DFT results

InGa3Al4As8 (#5), at p = 3 GPa by r2SCAN -> atomic volume 22.6 Å^3/atom
Sc3FeO6 (#36), AFM, alternating (001) planes by WC -> magnetization M 0.00 μB per atom
Y4Ir3Au (#123), ε_[100] = +3%, uniaxial by r2SCAN -> DOS within ~0.2 eV of E_F 0.449 states/eV per atom, strain energy 3.795 meV per atom, uniaxial normal stress (compression negative) 1.555 GPa
Ba2La2O5 (#14), under biaxial strain of +1.5% in the (001) plane, other dimensions fixed by PBE0 -> computed E_gap 5.94 eV
CsB3S5 (#1), ε_[100] = +3%, uniaxial by PBEsol -> computed minimum direct energy gap 2.499 eV
C3H6NSb (#15), at p = 3 GPa by HSE06+D3(BJ) -> computed E_gap 4.16 eV
NaLiSc2S4 (#156), at p = 8 GPa by HSE06 -> computed minimum direct energy gap 3.356 eV
Ti4Pt5Pd (#123) by PBEsol -> DOS within ~0.2 eV of E_F 1.054 states/eV per atom, G_H 88.29 GPa, Young's modulus (Voigt–Reuss–Hill average) 233.8 GPa, elastic constant C11 350.5 GPa, elastic constant C12 129.2 GPa, elastic constant C13 169.8 GPa